Q: What does rev-vdW-DF2 give for CH₂CH* + O* → CH₂C* + OH* on Ru(10-15) (remark: this method missed its lab check)?
A: The activation barrier from reactants adsorbed at infinite separation is 1.35 eV.

Task: estimate the rev-vdW-DF2 result for (CH₃)₃CN* + O* → CH₃C(CH₂)(CH₃)N* + OH* on Mo(111) (remark: this method missed its lab check).
Answer: activation barrier from reactants adsorbed at infinite separation 1.02 eV